DFT results

crystal  space group  theory  remark  result
In₂Si₂O₇  C2/m  r²SCAN  -  VBM shift per unit temperature at 300 K excluding lattice expansion 0.75 meV/K; zero-point shift ΔE_VBM without lattice expansion 474 meV; valence band edge shift at 300 K (fixed lattice) 606 meV
karrooite (Ti₂MgO₅)  -  r²SCAN  -  VBM shift per unit temperature at 300 K excluding lattice expansion 0.28 meV/K; zero-point shift ΔE_VBM without lattice expansion 276 meV; valence band edge shift at 300 K (fixed lattice) 315 meV
VLaO₄  P4/nbm  r²SCAN  -  fixed-lattice dE_CBM/dT at 300 K -0.26 meV/K; zero-point renormalization of the conduction band minimum at fixed lattice parameters -197 meV; CB edge energy shift ΔEc at 300 K excluding lattice expansion -239 meV
spinel Mg₂GeO₄  -  r²SCAN  -  fixed-lattice dE_CBM/dT at 300 K -0.23 meV/K; zero-point renormalization of the conduction band minimum at fixed lattice parameters -202 meV; CB edge energy shift ΔEc at 300 K excluding lattice expansion -233 meV
In₅AgTe₄Se₄  P4̄2m  r²SCAN  By 300 K the gap moves by over half of itself, which is too much for a theory of second order  VBM shift per unit temperature at 300 K excluding lattice expansion 0.26 meV/K; zero-point shift ΔE_VBM without lattice expansion 29 meV; valence band edge shift at 300 K (fixed lattice) 93 meV
BiRbO₂  C2/c  r²SCAN  -  VBM shift per unit temperature at 300 K excluding lattice expansion 0.31 meV/K; zero-point shift ΔE_VBM without lattice expansion 173 meV; valence band edge shift at 300 K (fixed lattice) 225 meV
ErNaS₂  R3̄m  r²SCAN  -  VBM shift per unit temperature at 300 K excluding lattice expansion 0.27 meV/K; zero-point shift ΔE_VBM without lattice expansion 93 meV; valence band edge shift at 300 K (fixed lattice) 141 meV
cubic BAs  F4̄3m  r²SCAN  -  VBM shift per unit temperature at 300 K excluding lattice expansion 0.07 meV/K; zero-point shift ΔE_VBM without lattice expansion 47 meV; valence band edge shift at 300 K (fixed lattice) 58 meV
BaGe₇P₁₂  R3̄  r²SCAN  -  VBM shift per unit temperature at 300 K excluding lattice expansion 0.10 meV/K; zero-point shift ΔE_VBM without lattice expansion 22 meV; valence band edge shift at 300 K (fixed lattice) 40 meV
Ga₇BN₈  Cm  r²SCAN  -  fixed-lattice dE_CBM/dT at 300 K -0.17 meV/K; zero-point renormalization of the conduction band minimum at fixed lattice parameters -105 meV; CB edge energy shift ΔEc at 300 K excluding lattice expansion -132 meV
zinc-blende CdTe  F-43m  r²SCAN  -  VBM shift per unit temperature at 300 K excluding lattice expansion 0.19 meV/K; zero-point shift ΔE_VBM without lattice expansion 21 meV; valence band edge shift at 300 K (fixed lattice) 67 meV
CuSm₂CsSe₄  Cmcm  r²SCAN  -  VBM shift per unit temperature at 300 K excluding lattice expansion 0.17 meV/K; zero-point shift ΔE_VBM without lattice expansion 44 meV; valence band edge shift at 300 K (fixed lattice) 81 meV
cubic SnBaO₃  Pm3̄m  r²SCAN  -  fixed-lattice dE_CBM/dT at 300 K 0.12 meV/K; zero-point renormalization of the conduction band minimum at fixed lattice parameters -50 meV; CB edge energy shift ΔEc at 300 K excluding lattice expansion -20 meV
arsenopyrite-type RuSbS  -  r²SCAN  -  VBM shift per unit temperature at 300 K excluding lattice expansion 0.17 meV/K; zero-point shift ΔE_VBM without lattice expansion 37 meV; valence band edge shift at 300 K (fixed lattice) 67 meV
GeTe  Pnma  r²SCAN  -  fixed-lattice dE_CBM/dT at 300 K 0.03 meV/K; zero-point renormalization of the conduction band minimum at fixed lattice parameters -12 meV; CB edge energy shift ΔEc at 300 K excluding lattice expansion 2 meV
Al₁₁O₁₅N  P1  r²SCAN  -  fixed-lattice dE_CBM/dT at 300 K -0.26 meV/K; zero-point renormalization of the conduction band minimum at fixed lattice parameters -255 meV; CB edge energy shift ΔEc at 300 K excluding lattice expansion -289 meV